Simulation summary

Formula; System; Method; Remark; Result
conversion of CH3C(O)OOH and Ge(SiH3)3(SiH2OH) to CH3COOH and Ge(SiH3)3(OSiH2OH) in an aqueous medium; 1 M in pure H2O, no dissociation, no explicit solvent waters; ωB97M-V/SMD//B3LYP-D4; checked against only a few measurements; "free energy of reaction ΔGr (T = 25 °C) -436.3 kJ mol⁻¹; reaction electronic energy -442.8 kJ mol⁻¹"
conversion of HBr and Ga(OH)2(PH2)(H2O) to PH3 and GaBr(OH)2(H2O) in an aqueous medium; 1 M in pure H2O, no dissociation, no explicit solvent waters; LC-ωPBE-D3(BJ)/SMD//B3LYP-D4; checked against only a few measurements; free energy of reaction ΔGr (T = 25 °C) -88.6 kJ mol⁻¹
the aqueous reaction H2O2 + GeH2F(GeH3) → H2O + GeH2F(OGeH3); undissociated molecules at 1 mol/L in pure water, no explicit solvent; PBE0-D3(BJ)/SMD//B3LYP-D4; checked against only a few measurements; free energy of reaction ΔGr (T = 25 °C) -351.0 kJ mol⁻¹
aqueous reaction H14F2Si10 (SMILES F[Si]1(F)[SiH]2[SiH2][SiH]3[SiH2][SiH]([SiH2]2)[SiH2][SiH]1[SiH2]3) + H2O → H16F2OSi10 (SMILES O[Si](F)(F)[SiH]1[SiH2][SiH]2[SiH2][SiH2][SiH2][SiH]([SiH2]2)[SiH2]1); 1 M in pure H2O, no dissociation, no explicit solvent waters; DLPNO-CCSD(T)/CBS//B3LYP-D4 plus ωB97M-V/SMD solvation; checked against only a few measurements; free energy of reaction ΔGr (T = 25 °C) -74.5 kJ mol⁻¹